Simulation summary

## Ir7Rh2La3 (space group R-3m)
r2SCAN meta-GGA results
DOS at E_F: 0.87 per eV per atom

## IrCo (space group I41/amd)
r2SCAN meta-GGA results
DOS at E_F: 0.95 per eV per atom

## Al3Ti2Zr (space group Cmmm)
r2SCAN meta-GGA results
DOS at E_F: 0.48 per eV per atom

## Al3CaSi (space group I4mm)
r2SCAN meta-GGA results
DOS at E_F: 0.44 per eV per atom